MnFe3(0001) (P63/mmc, hexagonal), 9.7 Å thick | TM (remark: doubtful) | density of states within about 0.2 eV of the Fermi level 0.970 states/eV per atom | spin polarisation near the Fermi level -63.24 %
In3SbTe2 (P-3m1), (10-10) surface, 11.2 Å film | PBEsol (remark: doubtful) | density of states within about 0.2 eV of the Fermi level 0.393 states/eV per atom
Ti2ZrMoSeS7 (Cm, monoclinic) | PET-OMat-S (machine-learned potential) (remark: doubtful: it includes the strain energy of another functional's geometry) | energy of mixing from Ti2ZrMoSe8 and Ti2ZrMoS8 in the C2/m structure -1.969 meV/atom
Co3PtAl4 (R3, rhombohedral) | r²SCAN | Poisson's ratio (Hill average) 0.278 | longitudinal speed of sound in a polycrystal 5.990 km/s | transverse speed of sound in a polycrystal 3.321 km/s | elastic Debye temperature 471.9 K
Bi3Sb3S2Te7 (P1, triclinic), As replacing Te (As(Te)) (site 1 of 7), 1 in every 14 substituted | mBEEF (remark: doubtful: it includes the strain energy of another functional's geometry) | substitution energy 1.02 eV
K2CdSnS4 (I-42m), (001) surface, 10.1 Å film | HSE06 | electron affinity 5.30 eV
Ta5Nb5C2N3 (P3m1, trigonal) | rev-vdW-DF2 | density of states within about 0.4 eV of the Fermi level 0.403 states/eV per atom
Li2CaY3S6 (C2/m) | r²SCAN | density 3.376 g/cm³ | mean distance to the nearest neighbour 2.739 Å | lattice constant a 6.752 Å | lattice constant b 11.70 Å | lattice constant c 6.774 Å | β of the conventional cell 109.4 °
Hf2ZrTiSe8 (P2/m, monoclinic) | PET-OMat-S (machine-learned potential) (remark: doubtful: it includes the strain energy of another functional's geometry) | energy of formation -1.27 eV per atom
Ti3Pt (Pm-3n, cubic), Cd replacing Ti (Cd(Ti)), x_Cd = 8.33% | r²SCAN | density of states within about 0.4 eV of the Fermi level 1.078 states/eV per atom
InSb-IV (Cmcm, orthorhombic), Nb replacing In (Nb(In)) (site 1 of 2), 1 in every 12 substituted | PBEsol (remark: doubtful: a missing or small moment may come from starting with too little spin, or none) | substitution energy 1.22 eV
PdCu5Zn6 (Cmmm, orthorhombic), neutral Cu vacancy (V(Cu)) (site 2 of 3), 36-site supercell, all Δμ = 0 relative to the elemental phases | PBEsol | defect formation energy 0.79 eV